Calculated properties

When SnInAu₂Ni (P3m1) is calculated with GGA-PBE, the density is 11.05 g/cm³, the average nearest-neighbor distance is 2.748 Å, the cell length a is 4.496 Å, the unit-cell parameter c is 5.892 Å and the ⟨dNN⟩ (Ni site, 6-fold coordination) is 2.787 Å.